Relaxed structures from a DFT study of interstitial Mn in SiGe (F-43m); an ordered alloy

They can include metastable forms, forms that only their symmetry keeps from distorting, and reference structures, such as a clean host or a free molecule. Many lattices were held, and may come from another functional. Learned potentials proposed many of the starting structures, and made any amorphous part.

A supercell with the defect (108 Ge, 1 Mn and 108 Si atoms, charge +1, net moment 4 μB), relaxed in HSE06:
217
Lattice="-0.0001 0 -16.6403 16.6402 0 0.0001 0 -16.6402 0" pbc="T T T"
Ge 2.774 -13.869 -16.639
Ge 8.313 -13.875 -16.632
Ge 13.888 -13.889 -16.619
Ge 0.012 -11.094 -16.635
Ge 11.082 -11.084 -16.558
Ge 8.266 -8.267 -16.594
Ge 13.874 -8.314 -16.633
Ge 5.534 -5.534 -16.636
Ge 8.318 -2.775 -16.639
Ge 13.868 -2.774 -16.638
Ge 11.093 -0.011 -16.635
Si 1.387 -15.254 -15.253
Si 4.16 -12.483 -15.252
Si 4.158 -6.932 -15.252
Si 1.387 -4.158 -15.253
Si 6.931 -4.158 -15.252
Si 12.482 -4.16 -15.252
Si 4.158 -1.387 -15.253
Si 15.254 -1.387 -15.253
Si 6.928 -15.26 -15.248
Si 12.471 -15.26 -15.247
Si 9.688 -12.498 -15.232
Si 15.26 -12.471 -15.247
Si 1.392 -9.705 -15.25
Si 6.918 -9.716 -15.238
Si 12.497 -9.689 -15.233
Si 9.715 -6.919 -15.238
Si 15.259 -6.929 -15.248
Si 9.705 -1.392 -15.25
Ge 0.001 -13.869 -13.866
Ge 5.545 -13.868 -13.864
Ge 11.093 -13.872 -13.854
Ge 2.775 -11.094 -13.865
Ge 8.313 -11.094 -13.852
Ge 13.872 -11.093 -13.854
Ge 0.002 -8.321 -13.865
Ge 5.538 -8.315 -13.859
Ge 11.094 -8.315 -13.853
Ge 2.772 -5.545 -13.866
Ge 8.315 -5.539 -13.859
Ge 13.868 -5.545 -13.865
Ge 0.001 -2.772 -13.866
Ge 5.544 -2.772 -13.866
Ge 11.094 -2.776 -13.865
Ge 2.772 -0.001 -13.866
Ge 8.32 -0.002 -13.864
Ge 13.869 -0.002 -13.865
Si 4.158 -15.255 -12.48
Si 9.705 -15.258 -12.474
Si 15.254 -15.254 -12.48
Si 1.386 -12.48 -12.481
Si 6.927 -12.482 -12.473
Si 12.481 -12.481 -12.476
Si 4.158 -9.707 -12.476
Si 9.706 -9.706 -12.476
Si 15.258 -9.705 -12.474
Si 1.387 -6.932 -12.48
Si 6.932 -6.932 -12.478
Si 12.482 -6.928 -12.474
Si 4.159 -4.159 -12.48
Si 9.707 -4.158 -12.476
Si 15.255 -4.158 -12.48
Si 1.387 -1.387 -12.48
Si 6.932 -1.387 -12.48
Si 12.48 -1.387 -12.481
Ge 2.771 -13.868 -11.096
Ge 8.318 -13.869 -11.092
Ge 13.869 -13.869 -11.093
Ge 0.002 -11.094 -11.091
Ge 5.545 -11.093 -11.091
Ge 11.093 -11.094 -11.092
Ge 2.773 -8.318 -11.094
Ge 8.318 -8.318 -11.093
Ge 13.869 -8.318 -11.092
Ge 0.001 -5.545 -11.095
Ge 5.545 -5.545 -11.093
Ge 11.093 -5.545 -11.091
Ge 2.773 -2.773 -11.094
Ge 8.318 -2.773 -11.094
Ge 13.868 -2.771 -11.096
Ge 0.001 -0.001 -11.095
Ge 5.544 -0.001 -11.095
Ge 11.094 -0.002 -11.091
Si 1.387 -15.255 -9.709
Si 6.931 -15.255 -9.709
Si 12.482 -15.255 -9.707
Si 4.155 -12.48 -9.712
Si 9.707 -12.481 -9.709
Si 15.255 -12.483 -9.707
Si 1.391 -9.707 -9.709
Si 6.932 -9.704 -9.707
Si 12.481 -9.707 -9.709
Si 4.159 -6.932 -9.708
Si 9.704 -6.932 -9.707
Si 15.255 -6.931 -9.709
Si 1.387 -4.159 -9.708
Si 6.932 -4.159 -9.708
Si 12.48 -4.155 -9.712
Si 4.159 -1.387 -9.708
Si 9.707 -1.391 -9.709
Si 15.255 -1.387 -9.709
Ge 0.002 -13.868 -8.322
Ge 5.534 -13.871 -8.333
Ge 11.094 -13.866 -8.324
Ge 2.776 -11.093 -8.322
Ge 8.321 -11.094 -8.326
Ge 13.866 -11.094 -8.324
Ge 0.008 -8.315 -8.329
Ge 5.545 -8.319 -8.322
Ge 11.094 -8.321 -8.326
Ge 2.774 -5.545 -8.322
Ge 8.319 -5.545 -8.322
Ge 13.872 -5.534 -8.333
Ge 0.001 -2.772 -8.322
Ge 5.545 -2.774 -8.322
Ge 11.093 -2.776 -8.322
Ge 2.772 -0.001 -8.322
Ge 8.315 -0.008 -8.329
Ge 13.868 -0.002 -8.322
Si 6.914 -12.47 -6.953
Si 12.47 -6.913 -6.954
Si 4.158 -15.255 -6.936
Si 9.716 -15.27 -6.949
Si 15.259 -15.26 -6.938
Si 1.393 -12.482 -6.939
Si 12.488 -12.488 -6.935
Si 4.16 -9.704 -6.934
Si 9.697 -9.697 -6.935
Si 15.269 -9.716 -6.949
Si 1.389 -6.932 -6.935
Si 6.927 -6.928 -6.939
Si 4.159 -4.159 -6.935
Si 9.704 -4.159 -6.935
Si 15.255 -4.158 -6.935
Si 1.387 -1.387 -6.935
Si 6.932 -1.389 -6.935
Si 12.482 -1.392 -6.939
Ge 8.267 -13.914 -5.6
Ge 13.875 -13.875 -5.554
Ge 0.014 -11.094 -5.553
Ge 11.091 -11.091 -5.561
Ge 8.313 -8.313 -5.554
Ge 13.914 -8.266 -5.601
Ge 0.008 -5.538 -5.552
Ge 5.538 -0.008 -5.552
Ge 11.094 -0.013 -5.552
Ge 2.775 -13.868 -5.549
Ge 5.541 -11.094 -5.546
Ge 2.773 -8.318 -5.549
Ge 5.545 -5.545 -5.548
Ge 11.094 -5.541 -5.546
Ge 2.773 -2.773 -5.549
Ge 8.318 -2.773 -5.548
Ge 13.868 -2.775 -5.549
Ge 0.002 -0.002 -5.546
Si 1.392 -15.258 -4.162
Si 6.918 -15.269 -4.151
Si 12.497 -15.273 -4.178
Si 9.662 -12.565 -4.205
Si 4.158 -12.481 -4.16
Si 15.274 -12.498 -4.179
Si 1.391 -9.706 -4.161
Si 6.932 -9.697 -4.17
Si 12.566 -9.661 -4.205
Si 4.16 -6.932 -4.162
Si 9.696 -6.93 -4.171
Si 15.269 -6.919 -4.151
Si 1.391 -4.158 -4.16
Si 6.932 -4.159 -4.162
Si 12.481 -4.158 -4.16
Si 4.158 -1.391 -4.16
Si 9.706 -1.39 -4.16
Si 15.257 -1.392 -4.162
Ge 0.012 -13.872 -2.774
Ge 5.543 -13.866 -2.772
Ge 11.083 -13.944 -2.784
Ge 2.775 -11.094 -2.773
Ge 8.305 -11.091 -2.776
Ge 13.946 -11.084 -2.785
Ge 0.013 -8.315 -2.773
Ge 5.541 -8.321 -2.773
Ge 11.09 -8.303 -2.777
Ge 2.776 -5.545 -2.774
Ge 8.321 -5.541 -2.773
Ge 13.866 -5.543 -2.772
Ge 0.002 -2.776 -2.773
Ge 5.545 -2.776 -2.774
Ge 11.094 -2.775 -2.773
Ge 2.776 -0.002 -2.773
Ge 8.315 -0.013 -2.773
Ge 13.872 -0.011 -2.774
Mn 11.118 -11.114 -2.747
Si 4.16 -15.255 -1.384
Si 9.689 -15.273 -1.37
Si 15.26 -15.26 -1.396
Si 1.39 -12.481 -1.386
Si 6.932 -12.488 -1.379
Si 12.503 -12.503 -1.361
Si 4.158 -9.707 -1.386
Si 15.273 -9.69 -1.37
Si 1.393 -6.928 -1.385
Si 6.913 -6.914 -1.397
Si 12.488 -6.932 -1.379
Si 4.155 -4.155 -1.387
Si 9.707 -4.158 -1.386
Si 15.255 -4.16 -1.384
Si 1.386 -1.387 -1.387
Si 6.928 -1.393 -1.385
Si 12.481 -1.39 -1.386
Si 9.663 -9.663 -1.299
Ge 5.543 -11.095 0
Ge 2.775 -8.318 0.002
Ge 0.002 -5.545 0.001
Ge 11.094 -5.543 0
Ge 2.771 -2.771 0.001
Ge 0.002 -0.002 0.002
Ge 5.545 -0.003 0.001
